First-principles data

Q: What does r2SCAN with semicore states give for an O atom (bonded to 1 In and 2 Ga at 1.85 to 2.42 Å) in amorphous In-Ga oxide (In:Ga = 1:5) (defect-free, quenched sample 1) (remark: such values missed their lab check; a learned potential made the glass; the sign means little, as η is near 1)?
A: The ¹⁷O quadrupole coupling constant (C_Q) is -3.46 MHz.

Q: What does DFT-r2SCAN give for an O atom (bonded to 2 In and 2 Zn; 2.78 Å from the defect) at an O vacancy holding one H (charge -1; as H on metal; the missing O was bonded to 2 In and 2 Zn; nearest metals In at 1.3 Å, In at 1.7 Å, In at 2.8 Å, Zn at 3.8 Å and Ga at 3.8 Å) in a-InGaZnO (In:Ga:Zn = 3:1:2) (remark: not checked against measurements; a learned potential made the glass; metals trap two of the electrons, and in HSE06 such forms are almost never as stable as charge +1; without the cell's charged background, about 0.2 eV higher per unit of positive charge; with the core hole its sign may differ)?
A: The initial-state O 1s binding energy relative to the average for oxygen in the defect-free film is -0.09 eV and the O 1s binding energy shift in the initial-state approximation, relative to the same atom without the defect is 0.04 eV.

Q: What does r2SCAN+rVV10 give for MoO2Cl2 adsorbed on clean TiC(100) (1.21 nm² of surface per supercell) (remark: not checked against measurements)?
A: The E_ads of the molecule (negative = bound) is -3.62 eV.

Task: estimate the B2GP-PLYP-D3(BJ)//ωB97X-D3(BJ) result for gaseous Os(OH)2 (name: dihydroxoosmium) (remark: a ground state's spin is unsure).
Answer: electronic energy of the quintet relative to the triplet 0.11 eV